{"compound": "Cu2ZnSnTeSe3", "space_group": "Cm, monoclinic", "system": "(20-1) facet", "method": "r2SCAN+rVV10", "E_surf [J/m^2]": 0.54}
{"compound": "Ba2HfTiO6", "space_group": "Fm-3m, cubic", "system": "(210) facet", "method": "DFT-r2SCAN", "E_surf [J/m^2]": 1.29}
{"compound": "Ag2BeSnTe4", "space_group": "I-4, tetragonal", "system": "(100) facet", "method": "DFT-r2SCAN", "E_surf [J/m^2]": 0.44}
{"compound": "LiCeZnAs2", "space_group": "P3m1, trigonal", "system": "(10-12) facet", "method": "r2SCAN+rVV10", "E_surf [J/m^2]": 0.78}
{"compound": "Zn12TiGe5O24", "space_group": "P1, triclinic", "system": "(10-1) facet", "method": "DFT-r2SCAN", "E_surf [J/m^2]": 1.09}
{"compound": "RbSbF5", "space_group": "P1, triclinic", "system": "(1-13) facet", "method": "r2SCAN+rVV10", "E_surf [J/m^2]": 0.24}
{"compound": "Ra4HfO6", "space_group": "R-3c", "system": "(11-20) surface", "method": "DFT-r2SCAN", "E_surf [J/m^2]": 0.58}
{"compound": "Hg2Cd2ZnTe5", "space_group": "I-4m2", "system": "(001) surface", "method": "DFT-r2SCAN", "E_surf [J/m^2]": 0.13}
{"compound": "trinickel silicide (Ni3Si)", "space_group": "I4/mmm, tetragonal", "system": "(213) facet, non-spin-polarized", "method": "DFT-r2SCAN", "E_surf [J/m^2]": 2.22}
{"compound": "K4(CO3)2·3H2O", "space_group": "C2/c", "system": "(010) surface", "method": "DFT-r2SCAN", "E_surf [J/m^2]": 0.33}
{"compound": "Sc2GeSe4", "space_group": "Fd-3m", "system": "(111) surface", "method": "r2SCAN+rVV10", "E_surf [J/m^2]": 0.59}
{"compound": "Zr3AlC", "space_group": "Cmcm, orthorhombic", "system": "(010) facet", "method": "DFT-r2SCAN", "E_surf [J/m^2]": 1.84}